Simulation summary

Q: What does r2SCAN+rVV10 give for an isolated slab with 6 metal-atom layers built from bulk ferroelectric Pca21 Hf$_{0.5}$Zr$_{0.5}$O$_2$ in the (100) orientation (polar axis c, Hf and Zr in alternate planes, 1×2 cell, bare) (remark: not checked against measurements)?
A: The effective coordination number in cation layer 1 (counted from the polarization's positive face) is 4.8, the effective coordination number in cation layer 2 (counted from the polarization's positive face) is 6.1, the effective coordination number in cation layer 3 (counted from the polarization's positive face) is 6.5, the effective coordination number in cation layer 4 (counted from the polarization's positive face) is 6.5, the effective coordination number in cation layer 5 (counted from the polarization's positive face) is 6.1 and the effective coordination number in cation layer 6 (counted from the polarization's positive face) is 4.8.

Q: What does r2SCAN+rVV10 give for an unsupported ultrathin film of rutile-phase GeO$_2$ (P42/mnm) consisting of 4 cation planes parallel to (110) (2×1 cell, with 1 H2O taken up on each face per 36 Å² cell) (remark: not checked against measurements)?
A: The effective coordination number in cation layer 1 (counted from the surface, mean of both faces) is 5.6 and the effective coordination number in cation layer 2 (counted from the surface, mean of both faces) is 6.0.

Q: What does r2SCAN+rVV10 give for a free-standing (100) film of 6 cation layers cut from tetragonal (P42/nmc) HfO2 (indexed on a 3.6 × 3.6 × 5.2 Å cell, bare) (remark: not checked against measurements; the film left that phase as it relaxed, and what it became depends on the search)?
A: The effective coordination number in cation layer 1 (counted from the surface, mean of both faces) is 5.6, the effective coordination number in cation layer 2 (counted from the surface, mean of both faces) is 6.5 and the effective coordination number in cation layer 3 (counted from the surface, mean of both faces) is 6.4.

Q: What does r2SCAN+rVV10 give for a free-standing (101) film of 8 cation layers cut from polar orthorhombic (Pca21) ZrO2 (polar axis c, at -3% biaxial strain, bare, faces named by its polarization as cut) (remark: not checked against measurements; the film left that phase as it relaxed, and what it became depends on the search)?
A: The effective coordination number in cation layer 1 (counted from the polarization's positive face) is 5.0, the effective coordination number in cation layer 2 (counted from the polarization's positive face) is 6.3, the effective coordination number in cation layer 3 (counted from the polarization's positive face) is 6.4, the effective coordination number in cation layer 4 (counted from the polarization's positive face) is 6.3, the effective coordination number in cation layer 5 (counted from the polarization's positive face) is 6.3 and the effective coordination number in cation layer 6 (counted from the polarization's positive face) is 6.4.